Computed values

HSE06 on r2SCAN geometries gives an O atom (bonded to 3 In and 1 Zn; 3.45 Å from the defect) at interstitial H (charge +1; as a hydroxyl; nearest metals Zn at 2.4 Å, Zn at 2.5 Å, In at 2.6 Å, Ga at 2.9 Å and In at 3.0 Å) in melt-quenched amorphous InGaZnO4 (quench rate 3 K/ps) (remark: such values missed their lab check; a learned potential made the glass; includes a lasting rearrangement of the glass) a quadrupole coupling C_Q of ¹⁷O of 3.41 MHz.